Simulation summary

Task: estimate the rev-vdW-DF2 result for HfTaNbC3 (P3m1, #156) ((11-20) plane strained biaxially by +2.4%).
Answer: density of states within about 0.2 eV of the Fermi level 0.304 states/eV per atom

Q: What does PBEsol give for Au2CuAl (P4/mmm, #123)?
A: The density of states within about 0.2 eV of the Fermi level is 0.270 states/eV per atom, the mean Fermi velocity is 10.88 10⁵ m/s, the shear modulus (Hill average) is 29.52 GPa, the Young's modulus (Hill average) is 83.36 GPa, the elastic constant C11 is 231.3 GPa and the elastic constant C12 is 89.19 GPa.

Task: estimate the LDA result for Zr3MoIr2 (Cmmm, #65) (at the lattice parameters of Ti3MoIr2).
Answer: density of states within about 0.2 eV of the Fermi level 0.457 states/eV per atom

Q: What does HSEsol give for CoAuSn4 (P4/mmm)?
A: The density of states within about 0.2 eV of the Fermi level is 0.385 states/eV per atom.

Q: What does HSE06 give for MnPt5 (Cmmm) (+1% biaxial strain in the (010) plane)?
A: The density of states within about 0.2 eV of the Fermi level is 0.444 states/eV per atom, the spin polarisation near the Fermi level is 11.78 %, the largest spin moment on one atom is 4.357 μB, the energy relative to the unstrained cell is 2.196 meV/atom and the mean in-plane stress, positive in tension is 2.131 GPa.

Task: estimate the HSE06 result for Sc2CoIn (P4/mmm, #123) ((100) plane strained biaxially by -1%).
Answer: density of states within about 0.2 eV of the Fermi level 0.361 states/eV per atom, spin polarisation near the Fermi level -2.08 %, largest spin moment on one atom 1.821 μB, energy relative to the unstrained cell 1.207 meV/atom and mean in-plane stress, positive in tension -1.168 GPa

Q: What does BEEF-vdW give for C15 NbCr2 (Fd-3m, #227)?
A: The density of states within about 0.2 eV of the Fermi level is 1.202 states/eV per atom.

Task: estimate the HISS result for Ti4ZnInO2 (P-6m2, #187) ((10-10) plane strained biaxially by -2.4%).
Answer: density of states within about 0.2 eV of the Fermi level 0.409 states/eV per atom, energy relative to the unstrained cell 15.77 meV/atom and mean in-plane stress, positive in tension -7.890 GPa

Task: estimate the HSE06 result for TaCu5Al4 (P4/mmm).
Answer: density of states within about 0.2 eV of the Fermi level 0.188 states/eV per atom

Q: What does r2SCAN+rVV10 give for δ-WN (P-6m2) (+3.6% shear strain between [1-100] and [11-20])?
A: The density of states within about 0.2 eV of the Fermi level is 0.499 states/eV per atom, the mean Fermi velocity is 7.283 10⁵ m/s, the energy relative to the unstrained cell is 10.55 meV/atom and the shear stress is 9.014 GPa.

Task: estimate the PBEsol result for Au5Pb (R32, #155).
Answer: density of states within about 0.2 eV of the Fermi level 0.283 states/eV per atom

Q: What does MS-B86bl give for AuCu5 (P-62m) (on the lattice of AuZn5)?
A: The density of states within about 0.2 eV of the Fermi level is 0.335 states/eV per atom.

Task: estimate the r²SCAN result for LaCoAl5 (P4/mmm) (at 4.5 GPa).
Answer: density of states within about 0.2 eV of the Fermi level 0.248 states/eV per atom

Task: estimate the r²SCAN result for ZrPdGe (P-6m2, #187).
Answer: density of states within about 0.2 eV of the Fermi level 0.379 states/eV per atom, mean Fermi velocity 5.219 10⁵ m/s, Drude plasma energy (mean over directions) 4.233 eV, Drude plasma energy (in the basal plane) 3.302 eV, Drude plasma energy (along c) 5.653 eV and resistivity times mean free path, ρλ (mean over directions) 16.62 10⁻¹⁶ Ω m²

Task: estimate the PBEsol+SOC result for CaCuSn (P4/nmm, #129).
Answer: density of states within about 0.2 eV of the Fermi level 0.494 states/eV per atom

Q: What does PBEsol+SOC give for CaRh3SnGe (P-6m2, #187) (remark: doubtful)?
A: The density of states within about 0.2 eV of the Fermi level is 0.352 states/eV per atom.